free-standing (100) film of 4 cation layers cut from body-centred tetragonal (P42/mnm) AlN, indices defined for lattice constants 5.3, 5.3, 3.1 Å, nothing adsorbed; r²SCAN+rVV10 (remark: not checked against measurements); surface stress along the 3.10 Å cell edge (tensile positive) -2.71 N/m; surface stress perpendicular to the 3.10 Å cell edge (tensile positive) -3.08 N/m; shear surface stress along the 3.10 Å cell edge (absolute value) 0.00 N/m